Simulation summary

scalar-relativistic Hartree-Fock gives an isolated pair of neutral H and Se atoms (lowest electronic state found, relative to the separate atoms) (remark: not checked against measurements) an interaction energy ΔE_int at 1.2 Å of -1.052 eV.

scalar-relativistic Hartree-Fock predicts that an isolated neutral S–Bi atom pair (lowest-lying state found, measured from the free-atom dissociation limit) (remark: not checked against measurements) has an interaction energy ΔE_int at 0.7 Å of 668.6 eV, an interaction energy ΔE_int at 0.8 Å of 409.6 eV and an interaction energy ΔE_int at 0.9 Å of 258.7 eV.

scalar-relativistic r2SCAN gives an isolated neutral Cl–Au atom pair (lowest-lying state found, measured from the free-atom dissociation limit) (remark: not checked against measurements) an interaction energy ΔE_int at 1.3 Å of 33.49 eV, an interaction energy ΔE_int at 1.4 Å of 20.02 eV, an interaction energy ΔE_int at 1.5 Å of 11.18 eV, an interaction energy ΔE_int at 1.6 Å of 5.427 eV, an interaction energy ΔE_int at 1.8 Å of -0.546 eV and an interaction energy ΔE_int at 2 Å of -2.653 eV.

scalar-relativistic MP2 predicts that an isolated neutral Cd–Cs atom pair (lowest-lying state found, measured from the free-atom dissociation limit) (remark: not checked against measurements) has an interaction energy ΔE_int at 2.8 Å of 1.099 eV, an interaction energy ΔE_int at 3 Å of 0.624 eV, an interaction energy ΔE_int at 3.25 Å of 0.281 eV, an interaction energy ΔE_int at 3.5 Å of 0.103 eV and an interaction energy ΔE_int at 3.75 Å of 0.016 eV.

scalar-relativistic CCSD(T) gives an isolated neutral Ag–La atom pair (lowest-lying state found, measured from the free-atom dissociation limit) (remark: not checked against measurements) an interaction energy ΔE_int at 1.2 Å of 109.9 eV, an interaction energy ΔE_int at 1.3 Å of 70.97 eV, an interaction energy ΔE_int at 1.4 Å of 46.30 eV, an interaction energy ΔE_int at 2 Å of 3.189 eV, an interaction energy ΔE_int at 2.2 Å of 0.460 eV and an interaction energy ΔE_int at 2.4 Å of -0.905 eV.

scalar-relativistic CCSD(T) gives an isolated neutral V–Kr atom pair (lowest-lying state found, measured from the free-atom dissociation limit) (remark: not checked against measurements) an interaction energy ΔE_int at 2.8 Å of 0.316 eV and an interaction energy ΔE_int at 3 Å of 0.221 eV.

scalar-relativistic PBE0 predicts that an isolated neutral As–Pb atom pair (lowest-lying state found, measured from the free-atom dissociation limit) (remark: not checked against measurements) has an interaction energy ΔE_int at 0.8 Å of 603.7 eV, an interaction energy ΔE_int at 0.9 Å of 370.5 eV and an interaction energy ΔE_int at 1 Å of 229.5 eV.

scalar-relativistic Hartree-Fock gives an isolated pair of neutral Rh and Xe atoms (lowest electronic state found, relative to the separate atoms) (remark: not checked against measurements) an interaction energy ΔE_int at 0.35 Å of 9069.0 eV, an interaction energy ΔE_int at 0.4 Å of 6280.5 eV, an interaction energy ΔE_int at 0.45 Å of 4552.2 eV, an interaction energy ΔE_int at 0.5 Å of 3389.8 eV, an interaction energy ΔE_int at 0.6 Å of 1935.8 eV and an interaction energy ΔE_int at 0.7 Å of 1125.2 eV.

scalar-relativistic MP2 gives an isolated neutral He–Hf atom pair (lowest-lying state found, measured from the free-atom dissociation limit) (remark: not checked against measurements; lacks spin-orbit coupling, which matters here) an interaction energy ΔE_int at 2 Å of 0.546 eV, an interaction energy ΔE_int at 2.2 Å of 0.416 eV, an interaction energy ΔE_int at 2.4 Å of 0.331 eV, an interaction energy ΔE_int at 2.6 Å of 0.264 eV, an interaction energy ΔE_int at 2.8 Å of 0.189 eV and an interaction energy ΔE_int at 3 Å of 0.119 eV.

scalar-relativistic LDA gives an isolated neutral Ge–Ta atom pair (lowest-lying state found, measured from the free-atom dissociation limit) (remark: not checked against measurements; lacks spin-orbit coupling, which matters here) an interaction energy ΔE_int at 1 Å of 172.7 eV, an interaction energy ΔE_int at 1.1 Å of 107.7 eV, an interaction energy ΔE_int at 1.2 Å of 67.44 eV, an interaction energy ΔE_int at 1.3 Å of 42.21 eV, an interaction energy ΔE_int at 1.4 Å of 26.24 eV and an interaction energy ΔE_int at 1.5 Å of 15.91 eV.

scalar-relativistic LDA predicts that an isolated neutral V–I atom pair (lowest-lying state found, measured from the free-atom dissociation limit) (remark: not checked against measurements) has an interaction energy ΔE_int at 0.3 Å of 7788.1 eV, an interaction energy ΔE_int at 0.35 Å of 5258.3 eV, an interaction energy ΔE_int at 0.4 Å of 3696.6 eV, an interaction energy ΔE_int at 0.45 Å of 2684.7 eV, an interaction energy ΔE_int at 0.5 Å of 1973.8 eV and an interaction energy ΔE_int at 0.6 Å of 1077.2 eV.

scalar-relativistic r2SCAN predicts that an isolated neutral Na–Zn atom pair (lowest-lying state found, measured from the free-atom dissociation limit) (remark: not checked against measurements) has an interaction energy ΔE_int at 1.6 Å of 5.739 eV, an interaction energy ΔE_int at 1.8 Å of 3.122 eV, an interaction energy ΔE_int at 2 Å of 1.650 eV, an interaction energy ΔE_int at 2.2 Å of 0.795 eV, an interaction energy ΔE_int at 2.4 Å of 0.305 eV and an interaction energy ΔE_int at 2.6 Å of 0.036 eV.

scalar-relativistic PBE0 gives an isolated neutral P–Au atom pair (lowest-lying state found, measured from the free-atom dissociation limit) (remark: not checked against measurements) an interaction energy ΔE_int at 0.25 Å of 10944.5 eV, an interaction energy ΔE_int at 0.3 Å of 7005.3 eV, an interaction energy ΔE_int at 0.35 Å of 4710.3 eV, an interaction energy ΔE_int at 0.4 Å of 3275.4 eV, an interaction energy ΔE_int at 0.45 Å of 2323.5 eV and an interaction energy ΔE_int at 0.5 Å of 1680.1 eV.

scalar-relativistic CCSD(T) predicts that an isolated neutral Pd–W atom pair (lowest-lying state found, measured from the free-atom dissociation limit) (remark: not checked against measurements; lacks spin-orbit coupling, which matters here) has an interaction energy ΔE_int at 1.8 Å of 2.117 eV.

scalar-relativistic ωB97M-V predicts that an isolated neutral Br–Zr atom pair (lowest-lying state found, measured from the free-atom dissociation limit) (remark: not checked against measurements) has an interaction energy ΔE_int at 0.7 Å of 678.1 eV, an interaction energy ΔE_int at 0.8 Å of 422.0 eV, an interaction energy ΔE_int at 0.9 Å of 274.1 eV, an interaction energy ΔE_int at 1 Å of 181.2 eV, an interaction energy ΔE_int at 1.1 Å of 121.2 eV and an interaction energy ΔE_int at 1.2 Å of 81.55 eV.

scalar-relativistic MP2 gives an isolated neutral Co–Sr atom pair (lowest-lying state found, measured from the free-atom dissociation limit) (remark: not checked against measurements; less sure, as one determinant describes the pair poorly) an interaction energy ΔE_int at 2 Å of 0.370 eV.

scalar-relativistic LDA predicts that an isolated neutral Sr–Ta atom pair (lowest-lying state found, measured from the free-atom dissociation limit) (remark: not checked against measurements) has an interaction energy ΔE_int at 0.35 Å of 9375.7 eV, an interaction energy ΔE_int at 0.4 Å of 6422.5 eV, an interaction energy ΔE_int at 0.45 Å of 4527.2 eV, an interaction energy ΔE_int at 0.5 Å of 3225.0 eV, an interaction energy ΔE_int at 0.6 Å of 1684.6 eV and an interaction energy ΔE_int at 0.7 Å of 951.7 eV.

scalar-relativistic Hartree-Fock predicts that an isolated neutral Ag–Pt atom pair (lowest-lying state found, measured from the free-atom dissociation limit) (remark: not checked against measurements) has an interaction energy ΔE_int at 0.4 Å of 8155.4 eV, an interaction energy ΔE_int at 0.45 Å of 5657.8 eV, an interaction energy ΔE_int at 0.5 Å of 4044.9 eV, an interaction energy ΔE_int at 0.6 Å of 2220.6 eV, an interaction energy ΔE_int at 0.7 Å of 1276.1 eV and an interaction energy ΔE_int at 0.8 Å of 746.2 eV.

scalar-relativistic Hartree-Fock gives an isolated neutral C–Te atom pair (lowest-lying state found, measured from the free-atom dissociation limit) (remark: not checked against measurements) an interaction energy ΔE_int at 1 Å of 63.95 eV, an interaction energy ΔE_int at 1.1 Å of 41.09 eV, an interaction energy ΔE_int at 1.2 Å of 25.06 eV, an interaction energy ΔE_int at 1.3 Å of 14.36 eV, an interaction energy ΔE_int at 1.4 Å of 7.440 eV and an interaction energy ΔE_int at 1.5 Å of 3.133 eV.

scalar-relativistic CCSD(T) predicts that an isolated neutral Ne–Zn atom pair (lowest-lying state found, measured from the free-atom dissociation limit) (remark: not checked against measurements) has an interaction energy ΔE_int at 0.45 Å of 807.8 eV, an interaction energy ΔE_int at 0.5 Å of 591.2 eV, an interaction energy ΔE_int at 0.6 Å of 337.9 eV, an interaction energy ΔE_int at 0.7 Å of 205.9 eV, an interaction energy ΔE_int at 0.8 Å of 129.5 eV and an interaction energy ΔE_int at 0.9 Å of 79.40 eV.

scalar-relativistic ωB97M-V gives an isolated pair of neutral C and Cl atoms (lowest electronic state found, relative to the separate atoms) (remark: not checked against measurements) an interaction energy ΔE_int at 1.4 Å of -3.068 eV.

scalar-relativistic Hartree-Fock predicts that an isolated pair of neutral N and I atoms (lowest electronic state found, relative to the separate atoms) (remark: not checked against measurements) has an interaction energy ΔE_int at 1.1 Å of 46.10 eV, an interaction energy ΔE_int at 1.2 Å of 28.14 eV, an interaction energy ΔE_int at 1.3 Å of 16.82 eV, an interaction energy ΔE_int at 1.4 Å of 9.804 eV, an interaction energy ΔE_int at 1.5 Å of 5.529 eV and an interaction energy ΔE_int at 1.6 Å of 2.966 eV.

scalar-relativistic LDA gives an isolated neutral Zn–Kr atom pair (lowest-lying state found, measured from the free-atom dissociation limit) (remark: not checked against measurements) an interaction energy ΔE_int at 2 Å of 2.584 eV, an interaction energy ΔE_int at 2.2 Å of 1.336 eV, an interaction energy ΔE_int at 2.4 Å of 0.675 eV, an interaction energy ΔE_int at 2.6 Å of 0.315 eV, an interaction energy ΔE_int at 2.8 Å of 0.120 eV and an interaction energy ΔE_int at 3 Å of 0.018 eV.

scalar-relativistic PBE0 gives an isolated neutral As–Rh atom pair (lowest-lying state found, measured from the free-atom dissociation limit) (remark: not checked against measurements) an interaction energy ΔE_int at 0.7 Å of 683.8 eV, an interaction energy ΔE_int at 0.8 Å of 419.7 eV, an interaction energy ΔE_int at 0.9 Å of 263.5 eV, an interaction energy ΔE_int at 1 Å of 165.5 eV, an interaction energy ΔE_int at 1.1 Å of 102.3 eV and an interaction energy ΔE_int at 1.2 Å of 62.23 eV.